Calculated properties

Calculations on monoclinic AlNbO₄ in C2/m (under uniaxial strain of +1.5% in the [010] direction) with DFT (PBEsol) (remark: doubtful) yield an electron effective mass m* of 1.27 m₀.
Calculations on LaYO₃ in P-6m2 (biaxial ε_∥ = -1.6%, (0001) plane) with DFT-LDA yield an electron effective mass m* of 0.52 m₀.
Calculations on C₂₄H₅₆BiI₉N₄ in P-1 (under uniaxial strain of -1.5% in the [010] direction) with HSE06 hybrid DFT yield an electron effective mass m* of 5.24 m₀.
Calculations on Ca2YSbO6 in Fm-3m with DFT (PBEsol) yield an electron effective mass m* of 0.36 m₀.
Calculations on Ag₂SiSeTe₂ in Cmc2₁ with optB88-vdW (remark: doubtful: the gap is so narrow that the bands may be inverted) yield an electron effective mass m* of 0.09 m₀.
With HSE06 hybrid DFT, we obtain for CsGeBiCl₆ in P312 an electron effective mass m* of 0.82 m₀.
Calculations on BAl₃As₂P₂ in Pm with vdW-DF2 yield an electron effective mass m* of 0.39 m₀.
With rVV10, we obtain for CH6BF4N3 in R3m (at 2 GPa) (remark: doubtful) an electron effective mass m* of 2.24 m₀.